Ag(001) on Na2O(111) (antifluorite structure) / r2SCAN+rVV10 with HSE06 band edges / electron injection barrier: 2.44 eV
Pa-3 PdAs2(100) on P42/mnm FeGa3(001) / r2SCAN+rVV10 with HSE06 band edges (remark: this method failed a lab check: a barrier's change between two metals on one substrate) / electron injection barrier: 0.37 eV / hole injection barrier: 0.55 eV